Compound	Symmetry	System	Theory	Remark	Result
ordered Ta$_{0.5}$Nb$_{0.5}$W$_{2.5}$Mo$_{0.5}$	#160	Vac$_{\mathrm{W}}^{0}$ (next to 1 Mo, 1 Nb, 3 Ta and 9 W), supercell of 32 atoms	r2SCAN meta-GGA	-	density of states within about 0.4 eV of the Fermi level 0.528 states/eV per atom
TaGe$_2$	#153	Vac$_{\mathrm{Ge}}^{0}$, supercell of 27 atoms	r2SCAN meta-GGA	-	mean outward shift of the defect site's first shell of neighbours -0.049 Å; largest shift of a host atom 0.234 Å
BiSbI$_6$	#146	nanosheet, layer count 3	HSE06@PBE	-	calculated smallest direct gap 2.788 eV
ordered Mn$_2$RuSi$_{0.25}$Ge$_{0.75}$	#215	-	DFT (PBEsol)	doubtful	density of states within about 0.4 eV of the Fermi level 0.498 states/eV per atom; largest spin moment on one atom 2.671 μB; energy of mixing from Mn2RuSi and Mn2RuGe in the F-43m structure 1.300 meV/atom
rocksalt AgCl (001) surface	#225	11.1 Å thin film	DFT (PBEsol)	doubtful: it includes the strain energy of another functional's geometry	surface energy 0.2 J/m²
SnPt$_2$S$_2$Se$_4$	#5	nanosheet, 1L	DFT-LDA	-	ionization potential 6.2 eV
PbZnTe$_2$	#186	-	DFT-LDA	-	lowest optical phonon at the zone centre (negative if imaginary) 13.15 cm⁻¹
ordered GeS$_{0.5}$Se$_{0.5}$	#11	nanosheet, 1L	r²SCAN+rVV10+SOC	doubtful: it includes the strain energy of another functional's geometry	energy of formation -0.1 eV per atom